First-principles data

the reaction CCCCC* → CCCC* + C* on Mo(110) by rev-vdW-DF2 (remark: not checked against measurements) => ΔE_rxn (species adsorbed separately) -0.69 eV
the reaction Ru(cyclo[C(CH2CH2)CHCHCHCHCH])(CH2CHCHCH2)* → Ru(CH2CHCHCH2)* + cyclo[C(CH2CH2)CHCHCHCHCH]* on Ru(10-15) by rev-vdW-DF2 (remark: this method puts whole depositions too far uphill; a bond is so stretched that an adsorbate may be little more than its pieces) => ΔE_rxn (species adsorbed separately) -0.57 eV
the reaction SiHCH3* → CH3* + SiH* on Co(0001) by rev-vdW-DF2 (remark: not checked against measurements) => ΔE_rxn (species adsorbed separately) 0.47 eV
CH3CH2CH* dissociation to CH3CH2C* and H* on the Mo/N termination of β-Mo2N(001) by RPBE//rev-vdW-DF2 (remark: not checked against measurements) => ΔE_rxn (species adsorbed separately) -0.52 eV
2×1-reconstructed Ge(001), otherwise H-terminated, reaction Si3H8(g) → Si2H5* + SiH3* (dissociative adsorption) at the two atoms of one dimer (bare Ge and bare Ge), 2.56 nm² cell by HSE06-D3(BJ)//r²SCAN+rVV10 (remark: not checked against measurements; one fragment hasn't reached its own site; other bonds change too) => reaction energy relative to the separated reactants -0.76 eV
elementary step CH3N(C)CH2C(CH)O* + * → CH3N(C)CH2CO* + CH* on Ni(111) by optB88-vdW//rev-vdW-DF2 (remark: not checked against measurements) => ΔE_rxn (species adsorbed separately) 0.00 eV
the reaction Me-amd* + HCOOH* → HMe-amd* + HCOO* on Rh(111), HMe-amd: N,N'-dimethylacetamidine, Me-amd: N,N'-dimethylacetamidinate by optB88-vdW//rev-vdW-DF2 (remark: not checked against measurements) => ΔE_rxn (species adsorbed separately) -0.54 eV
surface reaction cyclo[CH(SiCl)CHCHCHCH](ads) → cyclo[CH(Si)CHCHCHCH](ads) + Cl(ads) on NiSi(111) with mixed Ni/Si termination by RPBE//rev-vdW-DF2 (remark: not checked against measurements) => ΔE_rxn (species adsorbed separately) -0.68 eV
clean GaAs(001)-c(4×4)β, reaction AsH3(g) → AsH2* + H* (dissociative adsorption) at the two atoms of one dimer (bare As and bare As), the dimer is the middle one of its block, 1.28 nm² cell by RPBE//r²SCAN+rVV10 (remark: not checked against measurements; other bonds change too) => reaction energy relative to the separated reactants 1.32 eV
bare W(110), reaction Ru(EtCp)2 → Ru(EtCp)* + EtCp* (Ru(EtCp)2 = bis(ethylcyclopentadienyl)ruthenium), 1.13 nm² cell by optB88-vdW//r²SCAN+rVV10 (remark: not checked against measurements) => reaction energy to the adsorbed products, relative to the separated reactants -3.67 eV
a-HfO2 slab with 6.7 surface OH per nm², reaction O-H* + HfI4 → O-HfI3* + HI at a full inhibitor layer of trimethoxy(propyl)silane (bound by Si(nPr)(OMe)3 + H* → SiC5H13O2* + CH4O; 2.5 per nm²), 1.19 nm² cell by HSE06-D3(BJ)//r²SCAN+rVV10 (remark: not checked against measurements; one patch of a glass that a learned potential made; the separated products may be too high) => ΔE_rxn (separated reactants → separated products) -0.75 eV
2×1-reconstructed Si(001) with all other surface sites terminated by Cl, reaction SiHCl(g) → SiHCl* (addition to dangling bonds; the Si atom bridges the two sites) at the two atoms of one dimer (bare Si and bare Si), 2.36 nm² cell by RPBE//r²SCAN+rVV10 (remark: not checked against measurements) => reaction energy relative to the separated reactants -2.42 eV
reaction ZrI4* + Si* → ZrI3* + SiI* on Si-terminated ZrSi2(021) (axes c < a < b) by r²SCAN+rVV10//rev-vdW-DF2 (remark: this method puts whole depositions too far uphill) => ΔE_rxn (species adsorbed separately) -0.34 eV
amorphous SiO2, reaction Si-O + H2 → Si-H + H-O of one molecule with one Si-O bond, at one 1.62 Å bond picked for a low transition state, with the attacked Si bonded to 4 O, and the leaving O to 2 Si at an angle of 132° to the bond by rev-vdW-DF2 on r²SCAN+rVV10 geometries (remark: the same calculation in r2SCAN+rVV10 missed its lab check on reaction energies; a learned potential made the glass) => reaction energy relative to the gas-phase molecule and the pristine glass (negative = exothermic) 0.41 eV
amorphous Al2O3 with 7.2 OH per nm², reaction O-H* + MoCl5 → O-MoCl4* + HCl, 1.11 nm² cell by HSE06-D3(BJ)//r²SCAN+rVV10 (remark: not checked against measurements; one patch of a glass that a learned potential made; the slab has a lower form) => ΔE_rxn (separated reactants → separated products, surface annealed) -2.03 eV
the reaction CH3C(CH)OH* → CH3C(CH)O* + H* on Al/Rh-terminated RhAl(110) by RPBE//rev-vdW-DF2 (remark: not checked against measurements) => ΔE_rxn (species adsorbed separately) -0.59 eV